Simulation summary

c-Si, yttrium interstitial, charge +2, spin 1/2, about C3v symmetry, nucleus: Si with 4 Si at 2.34 to 2.36 Å, 4.58 Å from the atom with the most spin, mean of 3 alike; PBEsol on HSE06 geometries (remark: rough, as it's sensitive to the k-mesh; the isotropic part lacks core polarization); ²⁹Si a_iso: -11.8 MHz; anisotropic part b of the silicon-29 hyperfine interaction (where A∥ = a + 2b): -0.16 MHz
4H-SiC, arsenic atom occupying a silicon lattice site next to the silicon vacancy, 4H polytype, charge -1, spin 1, on the quasi-cubic site of Si and the quasi-cubic site of Si, about C1 symmetry, nucleus: Si with 4 C at 1.83 to 1.90 Å, 4.92 Å from the atom with the most spin; DFT-HSE06 (remark: the isotropic part lacks core polarization); ²⁹Si a_iso: 16.9 MHz; anisotropic part b of the silicon-29 hyperfine interaction (where A∥ = a + 2b): 0.21 MHz
β-Si3N4 [P63/m], Fe on Si's site, charge +1, spin 5/2, about Cs symmetry, nucleus: Si with 4 N at 1.72 to 1.74 Å, 3.03 Å from the atom with the most spin, mean of 4 alike; r²SCAN on HSE06 geometries (remark: a state with opposed spins is lower; not HSE06's ground state; the isotropic part lacks core polarization); ²⁹Si a_iso: -3.40 MHz; anisotropic part b of the silicon-29 hyperfine interaction (where A∥ = a + 2b): -0.60 MHz
α-quartz SiO2 [P3221, No. 154], fluorine atom occupying an oxygen lattice site next to the silicon vacancy, charge 0, spin 1/2, about C1 symmetry, nucleus: Si with 4 O at 1.61 to 1.62 Å, 3.29 Å from the atom with the most spin; PBEsol on HSE06 geometries (remark: the isotropic part lacks core polarization); ²⁹Si a_iso: 0.26 MHz; anisotropic part b of the silicon-29 hyperfine interaction (where A∥ = a + 2b): -0.70 MHz